Simulation summary

Crystal & Case & Theory & Remark & Result \\
\hline
Zn-O bond cleavage in Zn(OH)(H$_{2}$O)$_{2}$-OIn(OH)$_{2}$(H$_{2}$O) (a cluster model for In, Ga, Zn or Sn oxides such as IGZO or ITO) by aqueous H$_{3}$PO$_{4}$ & plus 3 explicit H2O, etchant conc. 1 M, route beginning with attachment of the incoming group to the metal & ωB97M-V/C-PCM//B3LYP-D4 & this method missed its lab check; the metal has fewer neighbors than in many solids, so may react far more easily than its film; the metal may hold too few waters; ωB97M-V's barriers on metals are below measured ones; forms with a further bridge, which can be much lower, were left out & maximum Gibbs energy rise from the reactants or any minimum to a later transition state at 25 °C 25.6 kJ mol⁻¹; log10 k (Eyring, per bond, k in s⁻¹, 25 °C, 1 M etchant) 8.3 \\
Ge-Sn bond breaking by H2O in the water-solvated GeH$_{2}$(OH)-SnH$_{3}$ cluster model of GeSn & in neat water with 3 additional explicit waters, direct route without adduct formation & PBE0-D3(BJ)/SMD//B3LYP-D4 & this method missed its lab check & maximum Gibbs energy rise from the reactants or any minimum to a later transition state at 25 °C 115.6 kJ mol⁻¹; log10 of the pseudo-first-order Eyring rate constant per bond in s⁻¹ at 25 °C in pure water -7.5 \\
OH⁻-induced splitting of the Si–N bond of the water-solvated silicon nitride cluster Si(OH)$_{3}$-NH$_{2}$ & no further explicit waters, etchant at 1 mol/L, associative path & ωB97M-V/C-PCM//B3LYP-D4 & this method missed its lab check; with so few waters the separated reactants lie too high, so the etchant seems too reactive; ωB97M-V's Si-N barriers are far below those from measured etch rates & maximum Gibbs energy rise from the reactants or any minimum to a later transition state at 25 °C 100.3 kJ mol⁻¹; log10 k (Eyring, per bond, k in s⁻¹, 25 °C, 1 M etchant) -4.8 \\
HF-mediated In–O bond scission in the In$_{2}$O$_{3}$ model cluster In(OH)F(H$_{2}$O)-OIn(OH)$_{2}$(H$_{2}$O) in water & plus 3 explicit H2O, etchant conc. 1 M, route beginning with attachment of the incoming group to the metal & r2SCAN-D4/SMD//B3LYP-D4 & this method missed its lab check; the metal has fewer neighbors than in many solids, so may react far more easily than its film; the metal may hold too few waters; ωB97M-V's barriers on metals are below measured ones; forms with a further bridge, which can be much lower, were left out & maximum Gibbs energy rise from the reactants or any minimum to a later transition state at 25 °C 40.7 kJ mol⁻¹; log10 k (Eyring, per bond, k in s⁻¹, 25 °C, 1 M etchant) 5.7 \\